{"compound": "amorphous SiO2 surface with an OH density of 4.1 nm⁻²", "system": "reaction [C5H15N2Si]* + Ru(tmm)(CO)3 → [C5H15N2Si]Ru(tmm)(CO)2* + CO (Ru(tmm)(CO)3 = tricarbonyl(trimethylenemethane)ruthenium) at a full inhibitor layer of tris(dimethylamino)(methyl)silane (bound by SiMe(NMe2)3 + H* → SiC5H15N2* + C2H7N; 1.4 per nm²), 1.45 nm² periodic slab model", "method": "HSE06-D3(BJ)//r²SCAN+rVV10", "remark": "not checked against measurements; an unconfirmed saddle; one patch of a glass that a learned potential made; the slab has a lower form", "TS energy relative to separated reactants [eV]": 1.48, "reaction barrier from the adsorbed state [eV]": 2.18}
{"compound": "clean Ru(0001)", "system": "reaction [C4H7O]* + HfI4 → I* + [C4H7O]HfI3* at a full inhibitor layer of butanal (bound by butanal → C4H7O* + ½ H2; 3.8 per nm²), 1.57 nm² periodic slab model", "method": "rev-vdW-DF2//r²SCAN+rVV10", "remark": "not checked against measurements; from a constrained structure, not a true saddle; the top may be a constrained point on the way into the layer", "TS energy relative to separated reactants [eV]": -0.15}
{"compound": "amorphous HfO2 surface with an OH density of 6.7 nm⁻²", "system": "reaction O-H* + MoO2Cl2 → O-MoO2Cl* + HCl at a full inhibitor layer of (dimethylamino)trimethylsilane (bound by SiMe3(NMe2) + H* → SiC3H9* + C2H7N; 2.5 per nm²), 1.19 nm² periodic slab model", "method": "rev-vdW-DF2//r²SCAN+rVV10", "remark": "not checked against measurements; an unconfirmed saddle; one patch of a glass that a learned potential made", "TS energy relative to separated reactants [eV]": -0.01, "reaction barrier from the adsorbed state [eV]": 0.82, "ETS(inhibited) − ETS(uninhibited), each at its best site [eV]": 0.79}
{"compound": "clean W(110)", "system": "reaction [C5H4N]* + HfCp(NMe2)3 → NMe2* + [C5H4N]Hf(C5H5)(NMe2)2* (HfCp(NMe2)3 = (cyclopentadienyl)tris(dimethylamido)hafnium) at a full inhibitor layer of pyridine (bound by pyridine → C5H4N* + ½ H2; 4.7 per nm²), less one molecule per cell,, 1.48 nm² periodic slab model", "method": "r²SCAN+rVV10", "remark": "not checked against measurements; a structure isn't fully relaxed; from a constrained structure, not a true saddle", "TS energy relative to separated reactants [eV]": 1.35, "reaction barrier from the adsorbed state [eV]": 2.49}
{"compound": "clean Cu(111)", "system": "reaction [C4H9S]* + SiH3(NiPr2) → NiPr2* + [C4H9S]SiH3 (SiH3(NiPr2) = (diisopropylamino)silane) at a full inhibitor layer of butanethiol (bound by BuSH → C4H9S* + ½ H2; 6.1 per nm²), less one molecule per cell,, 1.48 nm² periodic slab model", "method": "r²SCAN+rVV10", "remark": "not checked against measurements; a surface atom is drawn up, over an unknown barrier; from a constrained structure, not a true saddle", "TS energy relative to separated reactants [eV]": 2.86, "reaction barrier from the adsorbed state [eV]": 3.40}
{"compound": "a-Si3N4 slab terminated by NH2 (4.3 nm⁻²) and NH (4.3 nm⁻²)", "system": "reaction N-H* + MoCl5 → N-MoCl4* + HCl at a full inhibitor layer of methanesulfonic acid (bound by MeSO3H + NH2* → CH3SO3* + NH3; 3.4 per nm²), less one molecule per cell,, 1.16 nm² periodic slab model", "method": "rev-vdW-DF2//r²SCAN+rVV10", "remark": "not checked against measurements; its edge-sharing tetrahedra may be unusually reactive; one patch of a glass that a learned potential made; the slab has a lower form", "TS energy relative to separated reactants [eV]": -0.17, "reaction barrier from the adsorbed state [eV]": 0.74, "ETS(inhibited) − ETS(uninhibited), each at its best site [eV]": 0.66, "reaction energy from the separated reactants to the adsorbed products [eV]": -0.53, "overall reaction energy, separated reactants to separated products [eV]": 0.52}
{"compound": "amorphous Al2O3 surface with an OH density of 7.2 nm⁻²", "system": "reaction O-H* + SiHCl3 → O-SiCl3* + H2, 1.11 nm² periodic slab model", "method": "optB88-vdW//r²SCAN+rVV10", "remark": "r2SCAN+rVV10 missed its lab check on barriers; a higher saddle may lie on the way; one patch of a glass that a learned potential made; other bonds change too; the slab has a lower form", "TS energy relative to separated reactants [eV]": -0.32}
{"compound": "TiN(100) (clean surface)", "system": "reaction [C6H6N]* + Ru(EtCp)2 → EtCp* + [C6H6N]Ru(EtCp)* (Ru(EtCp)2 = bis(ethylcyclopentadienyl)ruthenium) at a full inhibitor layer of aniline (bound by aniline → C6H6N* + ½ H2; 4.5 per nm²), less one molecule per cell,, 1.78 nm² periodic slab model", "method": "rev-vdW-DF2//r²SCAN+rVV10", "remark": "not checked against measurements; a lower path may exist; from a constrained structure, not a true saddle", "TS energy relative to separated reactants [eV]": 4.47}
{"compound": "clean Mo(110)", "system": "reaction MoO2Cl2 → MoOCl2* + O* at a full inhibitor layer of 3-hexyne (bound by hexyne → C6H9* + ½ H2; 3.3 per nm²), 1.54 nm² periodic slab model", "method": "r²SCAN+rVV10", "remark": "not checked against measurements; from a constrained structure, not a true saddle; the top may be a constrained point on the way into the layer", "TS energy relative to separated reactants [eV]": 0.04, "ETS(inhibited) − ETS(uninhibited), each at its best site [eV]": 5.20}
{"compound": "hydroxylated monoclinic ZrO2 (-111) surface with a bridging OH density of 4.5 nm⁻²", "system": "reaction O-H* + Ru(EtCp)2 → O-Ru(EtCp)* + EtCpH (Ru(EtCp)2 = bis(ethylcyclopentadienyl)ruthenium) at a full inhibitor layer of aniline (bound by aniline + OH* → C6H6N* + H2O; 2.3 per nm²), less one molecule per cell,, 1.33 nm² periodic slab model", "method": "rev-vdW-DF2//r²SCAN+rVV10", "remark": "not checked against measurements; an unconfirmed saddle", "TS energy relative to separated reactants [eV]": 1.24, "reaction barrier from the adsorbed state [eV]": 2.28, "ETS(inhibited) − ETS(uninhibited), each at its best site [eV]": 0.36}
{"compound": "wurtzite-type CoO(0001) surface with a bridging OH coverage of 5.7 nm⁻² (model of the native oxide of Co)", "system": "reaction [C2H3O2]* + Hf(NMe2)4 → NMe2* + [C2H3O2]Hf(NMe2)3* (Hf(NMe2)4 = tetrakis(dimethylamido)hafnium) at a full inhibitor layer of acetic acid (bound by AcOH + OH* → C2H3O2* + H2O; 5.7 per nm²), less one molecule per cell,, 1.40 nm² periodic slab model", "method": "optB88-vdW//r²SCAN+rVV10", "remark": "not checked against measurements; other bonds change too; the top may be a constrained point on the way into the layer; this method nearly closes the oxide's gap", "TS energy relative to separated reactants [eV]": 1.40}
{"compound": "Si36N22C28H54 model of a-SiCN:H at 39 at% H", "system": "reaction Si-CH3 + HBr → Si-Br + CH4 of one molecule with one Si-CH3 bond, at one representative 1.87 Å Si–C bond, attacked Si coordinated by 1 H and 3 C, leaving C by 3 H and 1 Si at 105°, 113° and 114° to that bond", "method": "PBE0-D3(BJ) on r²SCAN+rVV10 geometries", "remark": "barely checked against measurements; the glass is a bond-switching model; probably about 0.2 eV too low, to judge by coupled cluster on molecules; a higher saddle may lie on the way", "transition state energy ETS (referenced to the free gas and pristine glass) [eV]": 0.94, "energy barrier relative to the most stable pre-reaction complex at the bond [eV]": 1.16}
{"compound": "amorphous InGaZnO4 surface with an OH density of 6.9 nm⁻²", "system": "reaction O-H* + Hf(NMe2)4 → O-Hf(NMe2)3* + HNMe2 (Hf(NMe2)4 = tetrakis(dimethylamido)hafnium) at a full inhibitor layer of butanethiol (bound by BuSH + OH* → C4H9S* + H2O; 5.2 per nm²), less one molecule per cell,, 1.16 nm² periodic slab model", "method": "rev-vdW-DF2//r²SCAN+rVV10", "remark": "not checked against measurements; a surface atom is drawn up, over an unknown barrier; an unconfirmed saddle; one patch of a glass that a learned potential made; the slab has a lower form", "TS energy relative to separated reactants [eV]": 1.01, "reaction barrier from the adsorbed state [eV]": 1.49, "ETS(inhibited) − ETS(uninhibited), each at its best site [eV]": 2.64}
{"compound": "amorphous Ta2O5 surface with an OH density of 4.7 nm⁻²", "system": "reaction Ru(tmm)(CO)3 → Ru(tmm)(CO)2* + CO (Ru(tmm)(CO)3 = tricarbonyl(trimethylenemethane)ruthenium) at a full inhibitor layer of butanethiol (bound by BuSH + OH* → C4H9S* + H2O; 3.1 per nm²), less one molecule per cell,, 1.27 nm² periodic slab model", "method": "r²SCAN+rVV10", "remark": "not checked against measurements; an unconfirmed saddle; one patch of a glass that a learned potential made; the slab has a lower form", "TS energy relative to separated reactants [eV]": 1.26, "reaction barrier from the adsorbed state [eV]": 2.24, "ETS(inhibited) − ETS(uninhibited), each at its best site [eV]": 0.57}
{"compound": "amorphous MoO3 slab with a surface OH density of 4.1 per nm², modeling the native oxide on molybdenum", "system": "reaction [C6H6N]* + MoCl5 → Cl* + [C6H6N]MoCl4 at a full inhibitor layer of aniline (bound by aniline + OH* → C6H6N* + H2O; 2.7 per nm²), 1.46 nm² periodic slab model", "method": "r²SCAN+rVV10", "remark": "not checked against measurements; from a constrained structure, not a true saddle; one patch of a glass that a learned potential made", "TS energy relative to separated reactants [eV]": 0.26, "reaction barrier from the adsorbed state [eV]": 1.43}
{"compound": "amorphous Si2N2O", "system": "reaction Si-O + HCl → Si-Cl + H-O of one molecule with one Si-O bond, mean over 2 typical bonds", "method": "rev-vdW-DF2 on r²SCAN+rVV10 geometries", "remark": "barely checked against measurements; a learned potential made the glass; probably about 0.2 eV too low, to judge by coupled cluster on molecules; many such bonds gave no path; the molecule may have easier ways to react; at some sites the attacked bond doesn't fully break", "transition state energy ETS (referenced to the free gas and pristine glass) [eV]": 2.95, "energy barrier relative to the most stable pre-reaction complex at the bond [eV]": 1.96}
{"compound": "vitreous Si4O5N2", "system": "reaction Si-O + NH3 → Si-NH2 + H-O of one molecule with one Si-O bond, on average for 3 bonds taken as representative", "method": "r²SCAN+rVV10", "remark": "barely checked against measurements; a learned potential made the glass; probably about 0.2 eV too low, to judge by coupled cluster on molecules; at some sites the attacked bond doesn't fully break", "transition state energy ETS (referenced to the free gas and pristine glass) [eV]": 2.25, "energy barrier relative to the most stable pre-reaction complex at the bond [eV]": 2.24}